Simulation summary

TiHf₂GeO₈ [I-4, No. 82]
functional: r2SCAN
volume: 10 Å³/atom

Hf4Te3Se5 [Pm]
functional: r2SCAN
volume: 29 Å³/atom

Sn₅Sb₆ [Cmmm, No. 65]
functional: r2SCAN
volume: 29 Å³/atom

MnHgO₃ [R-3c, No. 167]
functional: r2SCAN
volume: 11 Å³/atom

Ti₂HfAl₂O₉ [R-3c, No. 167]
functional: r2SCAN
volume: 10 Å³/atom

BiLa₉P₆S₂ [P2/m, No. 10]
functional: r2SCAN
volume: 28 Å³/atom

Hg₄AgBr₅ [Imm2, No. 44]
functional: r2SCANh
volume: 30 Å³/atom

CsNbTe2 [P63/mmc]
functional: r2SCAN+rVV10
volume: 30 Å³/atom

Ge₂TeI₂ [R-3m, No. 166]
functional: r2SCAN+D4
volume: 32 Å³/atom

TcW₂TaS₈ [Cmcm, No. 63]
functional: HSE06+D3
volume: 17 Å³/atom

KOCN [R3m, No. 160]
functional: r2SCAN
volume: 20 Å³/atom

Bi2Sb2C3H6Te5Cl2 [P1]
functional: r2SCAN
volume: 24 Å³/atom